According to transition-state theory on r2SCAN+rVV10 (no better than guessing on published processes), the initial uptake of tetraisopropoxohafnium with no inhibitor on TiN(111) with a full O layer on the sites of the next N layer and one third of the O terminated by H, versus amorphous SiO2 (4.1 OH/nm²) (precursor partial pressure 10 Pa) (remark: this method missed its lab check on sticking probabilities; first steps on ideal surfaces, not a film's selectivity; one patch of a glass that a learned potential made; the slab has a lower form; this approach missed its lab check on selectivity; uptake on oxidised TiN may be too high) has an orders of magnitude in uptake-rate ratio, oxidized TiN over SiO2, at 150 °C of 0.0, an orders of magnitude in uptake-rate ratio, oxidized TiN over SiO2, at 250 °C of 0.0 and an orders of magnitude in uptake-rate ratio, oxidized TiN over SiO2, at 350 °C of 0.0.